According to HSE06, phosphorus in an interstitial position (P_{i}) in 4H-SiC (P63mc, no. 186) (4H structure, net charge +3) (remark: from a small supercell, whose images affect the defect strongly) has an on-site force constant of P (softest direction) of 22.9 eV/Å², an on-site force constant of P (intermediate direction) of 27.8 eV/Å² and an on-site force constant of P (stiffest direction) of 27.8 eV/Å².